When the cesium mercury chloride Cs2HgCl4 [I4/mmm] is calculated with HSE06, the calculated band gap is 2.53 eV.